{"compound": "O diffusion along the Σ11 [1-10] symmetric tilt boundary with a (113) boundary plane in fcc Rh", "method": "r²SCAN", "remark": "this method missed its lab check", "diffusion activation energy along [1-10], including any defect formation [eV]": 0.75, "diffusion activation energy along [33-2], including any defect formation [eV]": 1.48, "minimum activation energy over directions, referenced to bulk diffusion [eV]": -0.77, "activation energy in the easiest direction minus the bulk value, plus the segregation energy [eV]": -1.41}
{"compound": "nickel grain-boundary diffusion along the CSL Σ5 (310)[001] symmetric tilt boundary in face-centred cubic silver", "method": "r²SCAN", "remark": "this method missed its lab check", "diffusion activation energy along [001], including any defect formation [eV]": 0.66, "diffusion activation energy along [1-30], including any defect formation [eV]": 0.99, "minimum activation energy over directions, referenced to bulk diffusion [eV]": -0.98, "activation energy in the easiest direction minus the bulk value, plus the segregation energy [eV]": -1.28}
{"compound": "titanium self-diffusion along the symmetric [1-210] tilt grain boundary on the (10-12) plane in hcp Ti", "method": "GGA-PBEsol", "remark": "the same calculation in r2SCAN missed its lab check", "diffusion activation energy along [1-210], including any defect formation [eV]": 1.71}
{"compound": "Ag diffusion in bulk fcc Cu", "method": "r²SCAN", "remark": "this method missed its lab check", "Q (formation + migration) [eV]": 1.80}
{"compound": "gallium grain-boundary diffusion along the CSL Σ5 (310)[001] symmetric tilt boundary in face-centred cubic gold", "method": "RPBE", "remark": "the same calculation in r2SCAN missed its lab check", "diffusion activation energy along [001], including any defect formation [eV]": 0.51, "diffusion activation energy along [1-30], including any defect formation [eV]": 0.54, "minimum activation energy over directions, referenced to bulk diffusion [eV]": -0.03, "activation energy in the easiest direction minus the bulk value, plus the segregation energy [eV]": -0.47}
{"compound": "Mo self-diffusion along the Σ9 (221)[1-10] symmetric tilt grain boundary in bcc Mo", "method": "GGA-PBEsol", "remark": "the same calculation in r2SCAN missed its lab check", "diffusion activation energy along [1-10], including any defect formation [eV]": 0.57, "diffusion activation energy along [11-4], including any defect formation [eV]": 2.07, "minimum activation energy over directions, referenced to bulk diffusion [eV]": -3.66}
{"compound": "Mo self-diffusion along the coincidence interface of Mo(110) with bcc Ta(110)", "system": "coincidence lattice with 9:8 surface cells, θ = 19.5°, ε(Ta) = 1.1%, 1.1%", "method": "RPBE", "remark": "the same calculation in r2SCAN missed its lab check; an idealized interface; metastable, as the host can rebuild around the defect; an atom of the conductor has entered the other material", "diffusion activation energy along [-111], including any defect formation [eV]": 4.28, "diffusion activation energy along [1-12], including any defect formation [eV]": 4.28}
{"compound": "Rh self-diffusion along the coincidence interface of Rh(111) with Al-terminated α-Al2O3(0001)", "system": "3:1 lattice match, 30° rotation, strains of -2.2% and -2.2% in Al2O3", "method": "r²SCAN", "remark": "this method missed its lab check; an idealized interface; the cell's two interfaces act on each other across the thin layer", "diffusion activation energy along [-101], including any defect formation [eV]": 2.67, "diffusion activation energy along [1-21], including any defect formation [eV]": 2.67, "minimum activation energy over directions, referenced to bulk diffusion [eV]": -1.04}
{"compound": "diffusion of Zn through the fcc Al lattice", "method": "r²SCAN", "remark": "this method missed its lab check", "Q (formation + migration) [eV]": 1.41}
{"compound": "W self-diffusion along the Σ9 (114)[1-10] symmetric tilt grain boundary in bcc W", "method": "r²SCAN", "remark": "this method missed its lab check", "diffusion activation energy along [1-10], including any defect formation [eV]": 2.60, "diffusion activation energy along [22-1], including any defect formation [eV]": 3.31, "minimum activation energy over directions, referenced to bulk diffusion [eV]": -2.89}
{"compound": "O diffusion along the Σ13 (31-40)[0001] symmetric tilt grain boundary in hcp Ru", "method": "GGA-PBEsol", "remark": "the same calculation in r2SCAN missed its lab check", "diffusion activation energy along [0001], including any defect formation [eV]": 0.95, "diffusion activation energy along [5-720], including any defect formation [eV]": 1.79, "minimum activation energy over directions, referenced to bulk diffusion [eV]": -0.08, "activation energy in the easiest direction minus the bulk value, plus the segregation energy [eV]": -2.08}
{"compound": "O diffusion along the coincidence interface of Rh(111) with O-terminated α-quartz SiO2(0001)", "system": "13:4 lattice match, 13.9° rotation, strains of -1.5% and -1.5% in SiO2", "method": "GGA-PBEsol", "remark": "the same calculation in r2SCAN missed its lab check; an idealized interface", "diffusion activation energy along [-101], including any defect formation [eV]": 1.93, "diffusion activation energy along [1-21], including any defect formation [eV]": 1.93, "minimum activation energy over directions, referenced to bulk diffusion [eV]": 0.45, "activation energy in the easiest direction minus the bulk value, plus the segregation energy [eV]": -1.84}
{"compound": "in-plane C diffusion at the Rh(111)/TiN(111) coincidence interface (Ti-terminated TiN)", "system": "16:13 lattice match, 13.9° rotation, strains of -0.4% and -0.4% in TiN", "method": "RPBE", "remark": "the same calculation in r2SCAN missed its lab check; an idealized interface; metastable, as the host can rebuild around the defect", "diffusion activation energy along [-101], including any defect formation [eV]": 1.98, "diffusion activation energy along [1-21], including any defect formation [eV]": 1.98, "minimum activation energy over directions, referenced to bulk diffusion [eV]": 0.44, "activation energy in the easiest direction minus the bulk value, plus the segregation energy [eV]": -0.27}
{"compound": "Mo self-diffusion along the coincidence interface of Mo(110) with TiN(001)", "system": "12:10 lattice match, 26.2° rotation, strains of -1.9% and -4.1% in TiN", "method": "RPBE", "remark": "the same calculation in r2SCAN missed its lab check; an idealized interface", "diffusion activation energy along [-111], including any defect formation [eV]": 2.18, "diffusion activation energy along [1-12], including any defect formation [eV]": 2.18, "minimum activation energy over directions, referenced to bulk diffusion [eV]": -1.77}